DFT results

Calculations on a vanadium-on-Zn substitution in wurtzite ZnO in P63mc (charge +1, spin 1, about C3v symmetry, nucleus: Zn with 4 O at 1.95 to 2.02 Å, 3.27 Å from the atom with the most spin, mean of 6 alike) with PBEsol on HSE06 geometries yield a CQ(⁶⁷Zn) of 11.2 MHz and a Voronoi spin population of the atom of 0.005 electrons.